DFT results

crystal; space group; case; method; result
Ti2ZnPb; P4/mmm; on the lattice of Ti2ZnGa; LDA; minimum optical phonon frequency ω_min at the Γ point (imaginary modes negative) 163.6 cm⁻¹
monoclinic Nb2TiN3; Cm; -; BEEF-vdW; average DOS within approximately ±0.2 eV of the Fermi level 0.555 states/eV per atom